Ce2N2H [P-3m1] by r2SCAN -> μ_0M_s 0.15 T, spin polarisation at the Fermi level 100 %
Sc5Mg4Al [P4/mmm] by r2SCAN -> μ_0M_s 0.019 T, spin polarisation at the Fermi level 0.0 %
V4FeRu5 [P4/mmm] by r2SCAN -> μ_0M_s 0.19 T, spin polarisation at the Fermi level -65 %
CdInVCl6 [C2] by r²SCAN+U+rVV10 -> μ_0M_s 0.095 T
Li4Fe3Nb2V3O16 [P1] by r²SCAN+U -> μ_0M_s 0.28 T
Zr3Ti2Cu3 [Immm] by r2SCAN -> μ_0M_s 0.039 T, spin polarisation at the Fermi level -21 %
Ta3P6TeO24 [R3] by r2SCAN -> μ_0M_s 0.024 T
CaWF5 [P21/c] by r²SCAN+U -> μ_0M_s 0.32 T
Rb2LiNp3S8 [P1] by r²SCAN+rVV10 -> μ_0M_s 0.22 T
ScNi8 [I4/mmm] by r2SCAN -> μ_0M_s 0.46 T, spin polarisation at the Fermi level -63 %
hollandite-type KIr4O8 [I4/m] by r2SCAN -> μ_0M_s 0.22 T, spin polarisation at the Fermi level -72 %
Li3ScU2S6 [C2/m] by r2SCAN -> μ_0M_s 0.29 T, spin polarisation at the Fermi level 100 %
Ba3Y2ReO9 [P-3m1] by r2SCAN -> μ_0M_s 0.050 T, spin polarisation at the Fermi level 100 %
TlCr2HfO8 [P2/c] by r²SCAN+U -> μ_0M_s 0.057 T, spin polarisation at the Fermi level 100 %
K2Bi2PaS6 [C2/m] by r²SCAN+rVV10 -> μ_0M_s 0.036 T
Ba2MgMo4(P2O7)4 [P1] by r²SCAN+U -> μ_0M_s 0.12 T
La2TiPd3Sb4 [P-4m2] by r2SCAN -> μ_0M_s 0.087 T, spin polarisation at the Fermi level 29 %
Sr2Cu3O4I2 [I4/mmm] by r2SCAN -> μ_0M_s 0.053 T
ScTi2Fe9 [R-3m] by r2SCAN -> μ_0M_s 1.26 T, spin polarisation at the Fermi level -29 %
Sr8CuZn2 [P-1] by r2SCAN -> μ_0M_s 0.007 T, spin polarisation at the Fermi level -2 %
Ba4NpPu3O12 [R-3] by r²SCAN+U -> μ_0M_s 0.31 T
Ba3AgBi6Se13 [P21/m] by r²SCAN+rVV10 -> μ_0M_s 0.016 T, spin polarisation at the Fermi level -46 %
Pb2MnReO6 [C2/m] by r²SCAN+U -> μ_0M_s 0.36 T, spin polarisation at the Fermi level -100 %
Ca2NiSbO6 [P-1] by r²SCAN+U -> μ_0M_s 0.10 T
Ba8RhCu2 [C2/m] by r²SCAN+rVV10 -> μ_0M_s 0.019 T, spin polarisation at the Fermi level 1 %
Cr2PaNpO8 [C2] by r²SCAN+U -> μ_0M_s 0.66 T
CsNa4Hg3F12 [Im-3] by r2SCAN -> μ_0M_s 0.039 T, spin polarisation at the Fermi level -100 %
Ba2GdTaO6 (barium gadolinium tantalate) [Fm-3m] by r2SCAN -> μ_0M_s 0.53 T
Fe3Cr2Sn(PO4)6 [P1] by r²SCAN+U -> μ_0M_s 0.15 T, spin polarisation at the Fermi level 7 %
Nb2VGa2 [P4/mbm] by r2SCAN -> μ_0M_s 0.044 T, spin polarisation at the Fermi level -13 %
Y5Rh2Ga [I4/mcm] by r2SCAN -> μ_0M_s 0.033 T, spin polarisation at the Fermi level 6 %
Na2CdMoF8 [C2/m] by r²SCAN+U -> μ_0M_s 0.13 T